DFT results

compound & space group & system & functional & work function [eV] & lab value \\
\hline
zirconium nitride (ZrN) & P63/mmc, hexagonal & (10-10) facet, 11.0 Å film & DFT-r2SCAN & 3.58 & ZrN (Fm-3m): work function = 3.9 eV \\